DFT results

Compound & Case & Method & Remark & Thermochemical threshold energy at 0 K [eV] \\
\hline
the gas-phase dissociative ionization e⁻ + 1-C4H8 → CH3CH2CHCH + H⁺ + 2 e⁻ & parent molecule: 1-butene & PBE0-D3(BJ)//ωB97X-D3(BJ) & - & 18.21 \\
gas-phase dissociative electron attachment e⁻ + TaCl2(NMe2) → TaCl(NMe2) + Cl⁻ & - & r2SCAN-D4//ωB97X-D3(BJ) & not checked against measurements; a ground state's spin is unsure & 1.35 \\